Computed values

HSE06 run on SnPb5Si2 (I-4) finished: theoretical bandgap energy = 0.00 eV
AM05 run on Pd (Fm-3m), +2.4% uniaxial strain along [110] finished: theoretical bandgap energy = 0.00 eV; vs measured: unstrained Pd (Fm-3m): band gap 0 eV (a metal, no gap)
HSE06 run on MoPt2-type VPt2 (Immm), +1% biaxial strain in the (001) plane finished: theoretical bandgap energy = 0.00 eV
r2SCAN run on AgCuIn2 (Amm2) finished: theoretical bandgap energy = 0.00 eV